Simulation summary

At the r2SCAN meta-GGA level, Fe$_2$Rh$_4$Ir$_3$ [C2/m] shows a mean Bader charge on iron atoms of 0.79 e, a mean Bader charge on rhodium atoms of -0.14 e and a mean Bader charge on iridium atoms of -0.34 e.

At the r2SCAN meta-GGA level, CrNi$_6$Ir [I4/mmm] shows a mean Bader charge on chromium atoms of 0.98 e, a mean Bader charge on nickel atoms of -0.02 e and a mean Bader charge on iridium atoms of -0.85 e.

According to r2SCAN+rVV10, CsInCl$_2$ [C2/m] has a mean Bader charge on cesium atoms of 0.85 e, a mean Bader charge on indium atoms of 0.71 e and a mean Bader charge on chlorine atoms of -0.78 e.

According to r2SCAN+rVV10, K$_8$Br$_4$Cl$_3$ [C2/m] has a mean Bader charge on potassium atoms of 0.82 e, a mean Bader charge on bromine atoms of -0.84 e and a mean Bader charge on chlorine atoms of -0.88 e.

According to r2SCAN meta-GGA, BaEr2O4 [Pnma] has a mean Bader charge on barium atoms of 1.51 e, a mean Bader charge on erbium atoms of 2.15 e and a mean Bader charge on oxygen atoms of -1.45 e.

At the r2SCAN meta-GGA level, YAgOSe [P4/nmm] shows a mean Bader charge on silver atoms of 0.26 e, a mean Bader charge on yttrium atoms of 2.17 e, a mean Bader charge on oxygen atoms of -1.42 e and a mean Bader charge on selenium atoms of -1.01 e.

At the r2SCAN+U+rVV10 level, RbAgFe2Br8 [P-3] shows a mean Bader charge on rubidium atoms of 0.89 e, a mean Bader charge on silver atoms of 0.57 e, a mean Bader charge on iron atoms of 1.40 e and a mean Bader charge on bromine atoms of -0.53 e.

At the r2SCAN meta-GGA level, Li$_2$Ca$_5$F$_{12}$ [C2/m] shows a mean Bader charge on lithium atoms of 0.92 e, a mean Bader charge on calcium atoms of 1.68 e and a mean Bader charge on fluorine atoms of -0.85 e.